{"compound": "CuIn2KSe4", "space_group": "Cc", "method": "HSE06", "theoretical E_gap [eV]": 1.67}
{"compound": "BaNiO2", "space_group": "Fdd2", "method": "a study of an altermagnet's splitting in HSE06 (with r2SCAN's k-mesh correction)", "remark": "from a coarse k-mesh", "HSE06 mean altermagnetic band splitting [eV]": 0.073}